Computed values

Task: estimate the one-shot HSE06 on r2SCAN+rVV10 orbitals and geometries result for a free-standing β-Ga2O3 (100) slab (C2/m phase) with 6 cation layers (indexed on a 12.2 × 3.0 × 5.8 Å cell, 2×1 cell, bare, doped with 1 Sn for Ga and 1 N for O per 35 Å² cell, dopants in the outermost cation layer) (remark: not checked against measurements).
Answer: solution energy (taking up rutile SnO2 and NH3 and giving off β-Ga2O3 and H2O) 1.793 eV per Sn